Calculated properties

Formula  System  Method  Effective coordination number of O  Mean bond length of O [Å]
antipolar Pbca phase of Hf₀.₅Zr₀.₅O₂ with 12.5% Ti substitution on the cation sublattice  clamped to the polar phase's (111) plane at -2% biaxial strain, in its own lowest orientation, one quasi-random Hf14Zr14Ti4O64 cell  r2SCAN+rVV10  3.4  2.107